Computed values

K$_2$AlBZrO$_6$ (R3m)
functional: DFT (PBE)
remark: doubtful: the cell and its end members may not have kept one structure
energy of mixing from K2B2ZrO6 and K2Al2ZrO6 in the R-3m structure: 28.79 meV/atom